DFT results

formula, case, functional, remark, magnetic moment of Be at the saddle point of the jump with the lowest migration barrier [Bohr magnetons], "NN distance of Be (saddle point, lowest-barrier hop) [angstrom]"
interstitial Be in amorphous Ta36Si14N50, "optimized from starting points in the largest free-volume pockets, avg. over sites", DFT (r2SCAN), a learned potential made the glass, 0.0, 1.62